Computed values

Pt(111) [Fm-3m] with a GeO2(10-10) [P3121] overlayer by r2SCAN+rVV10 (remark: this method missed its lab check) -> total (electronic + ionic) out-of-plane dielectric constant of the film 6.43
monolayer WSe2 with a SrHfO3(001) [Pnma] overlayer by r2SCAN+rVV10 (remark: this method missed its lab check) -> total (electronic + ionic) out-of-plane dielectric constant of the film 26.0
monolayer HfSe2 with a CaF2(111) [Fm-3m] overlayer by r2SCAN+rVV10 (remark: this method missed its lab check) -> total (electronic + ionic) out-of-plane dielectric constant of the film 6.91
Pt(100) [Fm-3m] with a BeO(10-10) [P63mc] overlayer by r2SCAN+rVV10 (remark: this method missed its lab check) -> total (electronic + ionic) out-of-plane dielectric constant of the film 6.70